Simulation summary

Compound & Symmetry & Case & Method & Remark & γ$_{surf}$ [J/m2] \\
\hline
ordered Hf$_{0.25}$Ti$_{0.75}$As$_{0.5}$P$_{0.5}$ & P3m1, #156 & (11-20)-oriented surface, 3.6-Å-thick slab & HSE06 & doubtful: it includes the strain energy of another functional's geometry & 1.2 \\
Sc$_6$As$_5$Se & C2/m, #12 & (010)-oriented surface, 5.7-Å-thick slab & PET-MAD-S 1.6 (machine-learned potential) & - & 1.7 \\
AgCd$_2$AlSe$_4$ & I-42m, #121 & (100)-oriented surface, 15.0-Å-thick slab & PET-MAD-S 1.6 (machine-learned potential) & - & 0.6 \\
MgPd7Sb2As2 & C2/m & (001) surface, 15.0 Å film & r2SCAN+SOC & doubtful: it includes the strain energy of another functional's geometry & 1.1 \\
WHg$_2$TlF$_6$ & Immm, #71 & (010)-oriented surface, 7.8-Å-thick slab & r2SCAN+SOC & - & 0.1 \\
Sc$_2$AuAl$_3$ & P6$_3$/mmc, #194 & (10-10)-oriented surface, 4.6-Å-thick slab & BEEF-vdW & doubtful: it includes the strain energy of another functional's geometry & 1.4 \\
Ag$_5$Cu & Amm2, #38 & (010)-oriented surface, 4.2-Å-thick slab & PET-OMAD-S (machine-learned potential) & - & 1.3 \\
TiAuZn2 & F-43m & (110) surface, 11.0 Å film & rev-vdW-DF2 & doubtful: it includes the strain energy of another functional's geometry & 1.4 \\
KHfO$_3$ & C2/c, #15 & (010)-oriented surface, 11.4-Å-thick slab & SevenNet-l3i5 (machine-learned potential) & - & 1.1 \\
CaAgGa$_4$ & C2/m, #12 & (110)-oriented surface, 15.3-Å-thick slab & HSE06 & doubtful: it includes the strain energy of another functional's geometry & 0.7 \\
Ga$_4$N$_3$As & Cm, #8 & (010)-oriented surface, 5.0-Å-thick slab & LDA & doubtful: it includes the strain energy of another functional's geometry & 1.0 \\
Ti$_3$Ir$_2$Zn$_3$ & P-62m, #189 & (10-10)-oriented surface, 6.0-Å-thick slab & r2SCAN & - & 2.3 \\